At the HSE06 on r2SCAN+rVV10 geometries level, a free-standing Hf0.5Zr0.5O2 slab (parent phase: antipolar orthorhombic Pbca, orientation: (100), cation layers: 6) (indices based on a 10.0 × 5.2 × 5.1 Å unit cell, layered Hf/Zr ordering, 1 adsorbed HCl per face, 27 Å² surface cell) (remark: not checked against measurements; sensitive to the arrangement of H; the k-mesh can miss a band edge) shows an electron affinity from the bulk CBM, averaged over both surfaces of 3.52 eV.
At the one-shot HSE06 on r2SCAN+rVV10 orbitals and geometries level, a free-standing HfO2 slab (parent phase: polar orthorhombic Pca21, orientation: (111), cation layers: 5) (polar axis along c, 3 HCl adsorbed on each surface per 45 Å² cell) (remark: not checked against measurements; sensitive to the arrangement of H; the k-mesh can miss a band edge) shows an E_ea relative to the bulk conduction-band edge (positively polarised face) of 1.42 eV.